Simulation summary

Formula & Symmetry & Functional & Energy of formation [eV per atom] \\
\hline
Rb2Zr2O5 & P4/mmm & DFT-PBE & -2.71 \\
Al2 As3 Ga2 Sb1 & Amm2 & PET-MAD-S 1.6+D3(BJ) (machine-learned potential) & -0.41 \\
Bi3 Ge1 S7 Sb1 & P3m1 & DFT (LDA) & -0.36 \\
Co3 Fe2 Pt3 & Fmmm & MACE-MPA-0 (machine-learned potential) & -0.13 \\